Formula; Space group; Theory; Remark; Effective mass of electrons [m_0]
CaO4Sn3; P-62c; DFT-PBEsol; -; 0.63
Ca2CdO3; Immm; DFT-PBEsol; -; 0.33
InGaSe2I2; Cm; TASK; doubtful; 0.45
MgCd3Hg2Te6; P3m1; DFT-r2SCAN; -; 0.06